Computed values

| compound | space group | system | theory | result |
|---|---|---|---|---|
| alpha-NaVO₃ | - | under biaxial strain of +2% in the (001) plane, other dimensions fixed | PBE | mean distance to the nearest neighbour 1.841 Å; shortest distance from Na to its first shell of neighbours 2.403 Å; longest distance from Na to its first shell of neighbours 2.760 Å |
| AlIn₂GaO₆ | R3 | in the unit cell of ScIn₂GaO₆ | PBEsol | mean distance to the nearest neighbour 2.023 Å; mean distance from the Al site to its 6 nearest neighbours 1.995 Å |
| Ti₆Co₃Al₇ | Pmm2 | +2.4% shear, axes [100] and [010] | PBE | mean distance to the nearest neighbour 2.647 Å; shortest distance from Co to its first shell of neighbours 2.538 Å; longest distance from Co to its first shell of neighbours 2.806 Å |
| LaYRu₄As₄ | C2/m | in the unit cell of LaYRu₄P₄ | PBE | mean distance to the nearest neighbour 2.521 Å; mean distance from the As site to its 5 nearest neighbours 2.402 Å |
| ordered ReSe₁.₂₅Te₀.₇₅ | P3m1 | in the unit cell of W₄Se₅Te₃ | PBE+D3(BJ) | mean distance to the nearest neighbour 2.586 Å; mean distance from the Re site to its 6 nearest neighbours 2.597 Å |
| K₂Se₃ | Cmc2₁ | under biaxial strain of -3% in the (010) plane, other dimensions fixed | LDA | mean distance to the nearest neighbour 2.725 Å; shortest distance from K to its first shell of neighbours 3.160 Å; longest distance from K to its first shell of neighbours 3.622 Å |
| ScAlB₂N₄ | P3m1 | in the unit cell of GaAlB₂N₄ | PBEsol | mean distance to the nearest neighbour 1.634 Å; mean distance from the Sc site to its 4 nearest neighbours 1.954 Å |
| ordered SnS₀.₅Se₁.₅ | P2/m | under biaxial strain of +3.6% in the (001) plane, other dimensions fixed | PBE+D3(BJ) | mean distance to the nearest neighbour 2.726 Å; shortest distance from Se to its first shell of neighbours 2.757 Å; longest distance from Se to its first shell of neighbours 2.763 Å |
| WHfCN | P4/mmm | in the unit cell of TiHfCN | PBEsol | mean distance to the nearest neighbour 2.183 Å; mean distance from the W site to its 6 nearest neighbours 2.214 Å |
| pyrite-type OsSe₂ | - | under biaxial strain of -3.6% in the (001) plane, other dimensions fixed | PBEsol | mean distance to the nearest neighbour 2.399 Å; shortest distance from Os to its first shell of neighbours 2.399 Å; longest distance from Os to its first shell of neighbours 2.431 Å |
| WS₂ | - | two-dimensional structure, uniaxially strained by +1.5% along a shortest lattice vector | PBE | mean distance to the nearest neighbour 2.415 Å; height between the outermost atoms 3.130 Å; shortest distance from S to its first shell of neighbours 2.415 Å; longest distance from S to its first shell of neighbours 2.428 Å; transverse strain in the plane -0.327 % |
| Ba₂ZrPbO₆ | P4/mmm | under biaxial strain of +3% in the (001) plane, other dimensions fixed | PBE | mean distance to the nearest neighbour 2.339 Å; shortest distance from Zr to its first shell of neighbours 2.071 Å; longest distance from Zr to its first shell of neighbours 2.211 Å |